Simulation summary

formula  system  method  remark  harmonic wavenumber (intensity-weighted mean) [cm-1]
α-cristobalite SiO2(101) surface with 4.9 single silanol groups per nm²  band of the C-C stretch of CH bonded to two C and Hf (mixed with the bend of CH bonded to two C and Hf; the higher in wavenumber of 2 such; 4 modes per cell) at the reacting site before the step O-Hf(C5H5)2Cl* + H2O → O-Hf(C5H5)2(OH)* + HCl (earlier: HfCp2Cl2 binds at O-H and loses Cl as HCl), 1.6 nm² cell  PBEsol  such values missed their lab check in r2SCAN+rVV10  1378